DFT results

## IrCo₂Si₆ in Immm, no. 71
PBEsol results
density of electronic states g(E) within roughly 0.2 eV on either side of the Fermi level: 0.361 states/eV per atom